DFT (r2SCAN) gives a neutral Sc-on-La antisite in LaScAgGa (space group F-43m) (32-atom cell) a N(E) within ~0.4 eV of EF of 0.768 states/eV per atom.

DFT-PBEsol gives a (110)-oriented surface of Sc5Ir4Ga (space group P4/mmm) (4.5 Å film) a surface formation energy of 1.7 J m⁻².

HISS predicts that a neutral zinc vacancy (5-fold site) in Sr2PtZn3Ge4 (space group P-4m2) (30-atom cell) has a N(E) within ~0.4 eV of EF of 0.311 states/eV per atom.

DFT (r2SCAN) gives zirconium-site ruthenium (8-fold site) in Mn5Si3-type Zr5Si3 (space group P63/mcm) (10% Ru) a N(E) within ~0.4 eV of EF of 0.529 states/eV per atom.

MS-PBEl predicts that Ir3PtGe4 (space group Pm) has a N(E) within ~0.4 eV of EF of 0.368 states/eV per atom.

DFT (r2SCAN) predicts that Ca2PtNiN (space group P4/mmm) has a unit cell dimension a of 4.968 Å and a c-axis lattice parameter of 3.504 Å.

DFT-PBEsol gives germanium-site beryllium in ZrGeO4 (zirconium germanate) (space group C2/c) (1 in 4) (remark: doubtful: it relaxed to a cell whose proportions differ from the given one's by over 8%) a total spin magnetic moment of the cell of 2 μ_B and a maximum local spin moment of 0.282 μ_B.

vdW-DF2 predicts that a neutral P interstitial in In3Al5PAs7 (space group Cm) (48-atom cell, from the pure elements) (remark: doubtful: it includes the strain energy of another functional's geometry) has a defect formation energy of 3.2 eV.

AM05 gives the (100) surface of β-ZrSi (space group Cmcm) (11.2 Å film) a N(E) within ~0.2 eV of EF of 0.645 states/eV per atom.

hybrid DFT (HSE06) gives YRu2Ga2C (space group P4/mmm) a N(E) within ~0.4 eV of EF of 0.331 states/eV per atom.

DFT (r2SCAN) predicts that a (010)-oriented surface of Pd2NiTe6 (space group C2/m) (8.0 Å film) has a computed band gap of 0.0 eV.

vdW-DF2 predicts that a neutral Cu interstitial in ZrBr2I2 (space group P-1) (30-atom cell) has a total spin magnetic moment of the cell of 0.999 μ_B and a maximum local spin moment of 0.296 μ_B.

HISS+SOC predicts that a (100)-oriented surface of ordered AlP0.8Sb0.2 (space group I-4) (4.4 Å film) has a VBM depth below vacuum of 5.6 eV.

DFT (r2SCAN) gives a neutral iridium vacancy in FeIr4Al3 (space group P4/mmm) (32-atom cell) a mean outward NN displacement Δr around the defect of -0.099 Å and a largest displacement of a host atom of 0.113 Å.

rev-vdW-DF2 gives selenium-site tellurium (site 3 of 5) in NbMo3S3Se5 (space group Cm) (1 in 10) a N(E) within ~0.4 eV of EF of 0.348 states/eV per atom.

OFR2 predicts that a (010)-oriented surface of ordered Ta0.5Nb0.5W3 (space group Imm2) (11.2 Å film) has a N(E) within ~0.2 eV of EF of 0.599 states/eV per atom.

MACE-MPA-0 (machine-learned potential) gives CaPtPdIn (space group F-43m) a heat of formation of -0.7 eV atom⁻¹.

hybrid DFT (HSE06) gives the (001) surface of Mg2Au9 (space group C2/m) (18.7 Å film) a N(E) within ~0.2 eV of EF of 0.232 states/eV per atom.

Measurements on SiO2 (amorphous) find a band gap of 8.9 eV (approximate). DFT-PBEsol gives SiO2 (space group P1) a computed max. energy gap near EF of 5.757 eV and a computed E_gap (HOMO-LUMO) of 5.757 eV.

PBEsol+DMFT predicts that a (010)-oriented surface of Li2NiO3 (space group C2/m) (8.4 Å film) has a computed band gap of 0.0 eV.

DFT (r2SCAN) predicts that a (010)-oriented surface of K2S2O5 (space group P21/m) (9.2 Å film) has a surface formation energy of 0.3 J m⁻².

DFT (r2SCAN) predicts that a neutral B interstitial in ScPtZn (space group Cmcm) (36-atom cell, from the pure elements) has a defect formation energy of 1.5 eV.

r2SCAN+SOC predicts that a (100)-oriented surface of BaMg5Ga2 (space group Immm) (11.2 Å film) has a N(E) within ~0.2 eV of EF of 0.504 states/eV per atom.

r2SCAN+D3(BJ)-ATM gives Zr substituting for In in Zn2InPN4 (space group Pmn21) (1 in 4) (remark: doubtful: the moment doesn't fit the electron count, so bands are partly filled on this k-mesh) a total spin magnetic moment of the cell of 0.689 μ_B and a maximum local spin moment of 0.287 μ_B.

PET-OMat-S (machine-learned potential) predicts that silver-site cadmium (4-fold site) in Sr2Ag3ZnAl4 (space group C222) (1 in 9) has a substitution energy of 0.2 eV.

DFT-PBEsol gives Ba3Pt4Sn4 (space group I-43m) a heat of formation of -0.8 eV atom⁻¹.

hybrid DFT (HSE06) predicts that carbon-site boron in Ta2Mo2CN (space group P-3m1) (1 in 4) has a N(E) within ~0.4 eV of EF of 0.421 states/eV per atom.

DFT (r2SCAN) gives tin-site lead (site 2 of 3) in VSn3S6Se2 (space group P2/m) (1 in 6) a N(E) within ~0.4 eV of EF of 0.321 states/eV per atom, a near-EF spin polarization of 46.43 %, a total spin magnetic moment of the cell of 1.819 μ_B and a maximum local spin moment of 1.135 μ_B.

DFT-PBEsol predicts that Pt2NiCu3 (space group I41/amd) has a heat of formation of -0.1 eV atom⁻¹.

hybrid DFT (HSE06) predicts that titanium-site niobium (3-fold site) in Ti2W2C3 (space group R3m) (1 in 8) has a substitution energy of 0.3 eV.

DFT (r2SCAN) gives Hf2Si (dihafnium silicide) (space group P-62m) a volume of 19 Å³/atom.

PBEsol+U gives PuSF (space group P4/nmm) (remark: doubtful: the result may have an error that comes from the set-up or the analysis) a maximum local spin moment of 4.625 μ_B.